Computed values

Compound  System  Theory  Remark  ²H NMR quadrupolar coupling parameter C_Q [MHz]  EFG asymmetry parameter η
amorphous InGaZnO<sub>4</sub>  H atom (of a hydroxyl; nearest O at 0.994 and 1.64 Å; its O has Zn at 2.00 Å (which has 5 O), Zn at 2.07 Å (4 O), In at 2.16 Å (6 O)) at interstitial H (charge +1; as a hydroxyl; nearest metals Zn at 2.3 Å, Zn at 2.4 Å, Zn at 2.5 Å, In at 2.5 Å and In at 2.7 Å)  HSE06 on r2SCAN geometries  such values missed their lab check, which had only other elements; a learned potential made the glass  0.201  0.04